Simulation summary

Ge on the O site (Ge_{O}) (site 1 of 3) in gamma-Ti3O5 (substitution level 1/20) was studied in MVS (remark: doubtful: the average over energy may be far from the value at the Fermi level itself, and can even change the other way), where its density of states N(E) averaged over approximately EF ± 0.4 eV equals 0.622 states/eV per atom. Within hybrid DFT (HSE06), the (101) surface of CaMnSb2 [P4/nmm, no. 129] (7.9 Å slab) (remark: not the ground state) is found to have a calculated energy gap of 0.0 eV.